First-principles data

According to DD-r²SCANH with spin-orbit coupling, kesterite-type ZnCu2GeS4 has an excess of the least direct gap over the band gap by DD-r2SCANH of 0.00 eV.